| Formula | Space group | System | Functional | Surface energy γ [J m-2] |
|---|---|---|---|---|
| Sr3(BO3)As(10-13) slab | No. 194 | terminated by a half-occupied layer of As over SrO3 | r2SCAN | 1.03 |